Task: estimate the GGA-PBEsol result for the La-Y-Rh compound LaYRh₂ [Pm, no. 6].
Answer: D(E) averaged from about 0.4 eV below to about 0.4 eV above E_F 0.487 states/eV per atom, maximum zone-centre vibrational frequency of the computational cell 164.4 cm-1 and enthalpy of mixing ΔH_mix from the Cmcm end members LaRh and YRh 7.195 meV/atom

Q: What does HISS+SOC give for the La-Ag compound LaAg₅ [F4̄3m, no. 216]?
A: The D(E) averaged from about 0.2 eV below to about 0.2 eV above E_F is 0.448 states/eV per atom.

Task: estimate the SG4 result for tantalum aluminum gallium boride (Ta₂AlGaB₂) [Pm, no. 6].
Answer: theoretical band gap E_g 0.00 eV

Q: What does MACE-MPA-0 (machine-learned potential) give for C1 Ge2 Si5 [P3m1, no. 156] (+1.5% shear strain between [11-20] and [1-100])?
A: The ΔE vs. the undeformed cell is 0.494 meV/atom and the shear stress σ_s is 0.562 GPa.

Task: estimate the GGA-PBEsol result for Al2 B2 N5 Sc1 [Imm2, no. 44].
Answer: theoretical minimum direct band gap 2.069 eV

Q: What does MS-PBEl give for BaPt4Zn [F-43m]?
A: The E_form is -0.36 eV per atom.

Q: What does r²SCAN give for the Mg-Mn-Co compound MgMnCo₂ [P4/mmm, no. 123] (-0.75% biaxial strain in the (001) plane)?
A: The net magnetization is 1.01 Bohr magnetons per atom.

Task: estimate the HSE result for the Mg-Y-Al-Pb compound MgYAlPb₂ [P3m1, no. 156].
Answer: mean atomic volume 27.2 Å3/atom

Task: estimate the optB88-vdW result for Hf1 Se2 Te2 Ti1 [P2/m, no. 10] (+1% uniaxial strain along [010]).
Answer: mean atomic volume 27.5 Å3/atom

Q: What does r²SCAN give for the K-Li-Bi compound KLi₅Bi₂ [P3m1, no. 156]?
A: The directionally averaged hole effective mass (harmonic mean) is 0.409 m_e.

Task: estimate the r2SCAN+SOC result for Al1 Bi2 Ga3 P2 [R3m, no. 160].
Answer: D(E) averaged from about 0.2 eV below to about 0.2 eV above E_F 0.076 states/eV per atom

Q: What does GGA-PBEsol give for the Ba-Cu-Zn-Al compound BaCuZnAl [R3m, no. 160]?
A: The E_form is -0.21 eV per atom.

Q: What does HSE give for the Mg-Cu-Pd-Au compound MgCuPdAu [Pmmm, no. 47]?
A: The mean atomic volume is 15.1 Å3/atom.

Task: estimate the r2SCAN+rVV10 result for the Ta-Rh-Ni-Mn compound TaRhNiMn [I4̄m2, no. 119] (remark: not the ground state).
Answer: mean atomic volume 13.7 Å3/atom

Task: estimate the LDA result for Pt3Zn2Sb [P-3m1] (on the lattice of Rh3Zn2Sb).
Answer: D(E) averaged from about 0.2 eV below to about 0.2 eV above E_F 0.340 states/eV per atom

Q: What does HSEsol give for Br4 Cs1 Ge1 Rb1 [I4mm, no. 107] (+2% biaxial strain in the (110) plane)?
A: The theoretical band gap E_g is 1.68 eV.